Simulation summary

r2SCAN meta-GGA run on an O vacancy near the interface of SiO2 on the polar faces of GaN, 3.0 Å into the amorphous SiO2 from interface 1, the Ga face, (0001), of GaN against SiO2, total charge 0, reaction: among the atoms of Si-Si + HF, a step that breaks Ga-F, Si-Si and O-H and forms Ga-H, Si-F and Si-F (remark: one path at one site in one model; not checked against measurements) finished: initial-state energy, E_IS, with the lone neutral site and HF in the gas phase as the energy zero = -1.20 eV, final-state energy on the reaction path, measured from the unreacted neutral site and isolated HF = -2.40 eV
HSE06 hybrid DFT run on baddeleyite (ZrO2), Nb atom occupying a Zr lattice site complexed with a Sr atom occupying a Zr lattice site, charge 0, spin 1/2, about C1 symmetry, nucleus: Nb with 7 O at 1.83 to 2.30 Å, part of the defect, 3.92 Å from the atom with the most spin (remark: this charge is never the stable one) finished: net spin within the atom's Voronoi cell = 0.000 electrons
RPBE//r²SCAN+rVV10 run on (0001) surface of α-Al2O3, hydroxylated with 15.3 bridging OH per nm², reaction O-H* + ZnMe2 → O-ZnMe* + CH4 (first ligand exchange), A_cell = 1.37 nm² (remark: not checked against measurements) finished: adsorption energy prior to reaction (negative values indicate binding) = 0.35 eV, net energy change from isolated reactants to isolated products = -0.77 eV, reaction energy ΔE from non-interacting reactants to adsorbed products, desorption not included = -0.69 eV, energy of desorption of the volatile reaction product = -0.08 eV
ωB97X-D3(BJ) run on gaseous Co(CO)(NO)(thf), name: carbonyl(nitrosyl)(tetrahydrofuran)cobalt finished: distance from the cobalt centre to a ligand carbon atom = 1.792 Å, distance between Co and N = 1.716 Å, distance from the cobalt centre to a ligand oxygen atom = 2.025 Å, ∠C–Co–N = 123 deg, ∠C–Co–O = 109 deg, ∠N–Co–O = 128 deg
r²SCAN with half a core hole run on amorphous oxide with a metal composition of In:Ga:Zn = 3:2:1, O atom (neighbours Ga at 1.82 Å (which has 4 O), In at 2.09 Å (6 O), In at 2.14 Å (6 O)), non-defective cell, melt-quench realization 4, spectrum broadened by 1 eV, photon energies calibrated using the experimental ZnO peak (remark: not checked against measurements; a learned potential made the glass) finished: peak absorption cross section at the oxygen K edge (1st peak out of 2) = 0.88 Mb, O K-edge absorption cross section at the 2nd of 2 peaks = 1.22 Mb
r²SCAN on r²SCAN+rVV10 geometries run on α-cristobalite SiO2(101) with OSiMe3 and OH coverages of 2.4 and 2.4 nm⁻², C atom (in a molecule with no bond to the surface; bonded to 2 H, N and C; one of 4 alike) of intact adsorbed Hf(NEtMe)4, adsorbed at an areal density of 0.61/nm² (remark: one of several forms of this termination) finished: atoms-in-molecules (AIM) charge on C in the ground state = 0.41 e, C Bader charge (core-hole state, incl. hole charge) = -0.71 e, ΔN_Bader of the adsorbate (core-hole state minus ground state, overestimates charge transfer) = 0.04, spread of the C 1s initial-state shifts across like atoms (highest minus lowest) = 0.23 eV
binary-encounter-Bethe (BEB) theory on G0W0 levels//ωB97X-D3(BJ) run on gaseous VO(OMe)3, name: trimethoxooxovanadium (remark: not checked against measurements) finished: ⟨σ_ion v⟩ for Maxwellian electrons at kT_e = 2 eV = 3e-16 m³/s, ⟨σ_ion v⟩ for Maxwellian electrons at kT_e = 3 eV = 2.9e-15 m³/s, ⟨σ_ion v⟩ for Maxwellian electrons at kT_e = 5 eV = 2.1e-14 m³/s, ⟨σ_ion v⟩ for Maxwellian electrons at kT_e = 10 eV = 1.2e-13 m³/s
RPBE-D3//r²SCAN+rVV10 run on clean GaN(10-10) with adsorbed Mo(CO)6, 1.01 intact molecules per nm² (remark: not checked against measurements) finished: E_ads (negative for stable adsorption) = -1.44 eV
B3LYP-D4/C-PCM run on the aqueous cleavage of the In-O bond of InCl2(H2O)-OIn(OH)2(H2O) (a cluster model of In2O3) by OH⁻, 3 further explicit waters, etchant at 1 mol/L, hydrolysis (remark: this method missed its lab check; the metal has fewer neighbors than in many solids, so may react far more easily than its film; the metal may hold too few waters; ωB97M-V's barriers on metals are below measured ones; forms with a further bridge, which can be much lower, were left out) finished: free energy rise between the two structures that determine the ωB97M-V barrier (25 °C) = 26.7 kJ/mol
r²SCAN with half a core hole run on amorphous ternary oxide containing indium and zinc in a mole ratio of 2 to 1, O atom (neighbours Zn at 1.98 Å (which has 5 O), In at 2.06 Å (5 O), In at 2.24 Å (6 O)), non-defective cell, melt-quench realization 3, spectrum broadened by 1 eV, photon energies calibrated using the experimental ZnO peak (remark: not checked against measurements; a learned potential made the glass) finished: peak absorption cross section at the oxygen K edge (1st peak out of 3) = 0.87 Mb, O K-edge absorption cross section at the 2nd of 3 peaks = 0.91 Mb, oxygen K-edge X-ray absorption cross section at peak 3 of 3 = 0.80 Mb
DD-r²SCAN run on diamond (C), As interstitial migration, path: the lowest for long-range travel, charge -1 (remark: a change of spin could lower the barrier; a rival form or path lies close; the same calculation in r2SCAN missed its lab check) finished: migration volume (positive if pressure raises the barrier) = 2.0 Å^3, strain derivative of the migration barrier for biaxial strain in the (001) plane (tensile positive), minimum over orientations = -317 meV/%, highest slope of migration energy vs. tensile biaxial strain in the (001) plane among hop orientations = 28 meV/%, min. dE_m/dε over orientations (uniaxial stress ∥ [110], tensile ε > 0) = -494 meV/%, largest (most positive) strain coefficient of the migration energy among orientations, under uniaxial tension along [110] = 240 meV/%
DD-r²SCAN run on HfO2 in Pca21, Sc on Hf's site next to interstitial H, in its lowest form at each charge (remark: not checked against measurements) finished: relaxation volume for q = -2, E_F at the VBM = 4.7 Å^3, relaxation volume at charge -2, Fermi level at the bottom of the conduction band = 1.1 Å^3, strain derivative of the defect formation energy, dE_f/dε, for biaxial tension in the (001) plane, q = -2, E_F at the VBM = -31 meV/%, ∂E_form/∂ε for [100] uniaxial loading with free lateral relaxation, tensile strain positive, charge -2, Fermi energy at the VBM = 54 meV/%
r2SCAN meta-GGA run on a-Ga2O3, O atom (bonded to 3 Ga; 2.96 Å from the defect) at an O vacancy holding two H (charge +2; as one H on metal and a hydroxyl; the missing O was bonded to 3 Ga; nearest metals Ga at 1.8 Å, Ga at 1.9 Å, Ga at 2.3 Å, Ga at 3.0 Å and Ga at 3.7 Å) (remark: not checked against measurements; a learned potential made the glass; without the cell's charged background, about 0.2 eV higher per unit of positive charge; with the core hole its sign may differ) finished: initial-state contribution to the O 1s binding energy shift from the average over O atoms in the defect-free film = 0.75 eV, O 1s BE shift (initial state only, same atom, defective minus pristine) = 0.43 eV
r2SCAN meta-GGA run on C substituting for Si at the coincidence interface of tetragonal MoSi2(110) with Ru(0001), substituting for Si 1.3 Å from the interface plane, one solute atom per 1.24 nm², matched at 7:19 surface cells, rotated by 4.2°, Ru strained by 1.6% and 1.3% (remark: not checked against measurements; an idealized interface, with no sites tried inside the Ru) finished: energy of the segregated solute minus that of the solute on a substitutional site in bulk MoSi2 = -1.16 eV
LAK on r²SCAN geometries run on a-InGaZnO4, Ga atom (bonded to 4 O; 3.99 Å from the defect) at an O vacancy with one H 2.3 Å away (charge +1; as H on metal; the missing O was bonded to 1 In, 1 Ga and 2 Zn; the metals nearest to the vacant site are Ga at 2.0 Å, Zn at 2.2 Å, Zn at 2.4 Å, In at 3.0 Å and Ga at 3.1 Å) (remark: such values missed their lab check; a learned potential made the glass) finished: ⁷¹Ga quadrupole coupling constant (C_Q) = -14.5 MHz
rev-vdW-DF2//r²SCAN+rVV10 run on Si(100)-(2×1), with one H on each dimer atom, reaction Si-H* + Sb(OEt)3 → Si-Sb(OEt)2* + EtOH (ligand exchange on a hydrogen-ended surface), 1.18 nm² cell (remark: not checked against measurements; includes a rearrangement after desorption) finished: effective energy barrier including the desorption step (largest climb from any state to any later state) = 0.80 eV